Simulation summary

glassy GeS2, one triplet O2 molecule, at the bottleneck of one simulation cell, centered 2.42 Å from the nearest atom of the unperturbed glass, shortest guest–host contact O···S 2.88 Å by transition-state theory on r2SCAN+rVV10 (remark: not checked against measurements; a learned potential made the glass; the search can miss sites where the gas takes an electron or reacts; one of the path's saddles is unconfirmed, so the barrier may be too low; uncertain by an order of magnitude or more; a real film may be far more permeable) -> log₁₀ gas permeability in mol·m/(m²·s·Pa), that cell, dilute limit, 25 °C -22.2, log₁₀ gas permeability in mol·m/(m²·s·Pa), that cell, dilute limit, 200 °C -19.5, log₁₀ gas permeability in mol·m/(m²·s·Pa), that cell, dilute limit, 400 °C -18.1